DFT results

[r2SCAN meta-GGA] TiV2Cr (space group #71): bulk modulus K = 105 GPa